DFT results

r²SCAN, quasi-harmonic to first order predicts that Te₄Ti₅ (space group I4/m) has a mean linear thermal expansion coefficient at 300 K from r2SCAN of 15.6 ppm/°C, a r2SCAN Grüneisen parameter γ at 300 K of 1.68, an isochoric temperature derivative of pressure at 300 K from r2SCAN of 3.08 MPa/K, a linear thermal expansion coefficient along the a axis at 300 K (r2SCAN) of 10.5 ppm/°C, an axial thermal expansivity along b at T = 300 K from r²SCAN of 10.5 ppm/°C and a c-axis CTE at 300 K (r2SCAN) of 25.8 ppm/°C.